amorphous SiO2 with 4.1 OH per nm², band of the bend of OH bonded to Si (the highest in wavenumber of 3 such; one mode per cell), 1.5 nm² cell | HSE06-D3(BJ) (remark: not checked against measurements; one small patch, and a learned potential made the glass) | infrared intensity (per cell, field normal to the surface) 30 km/mol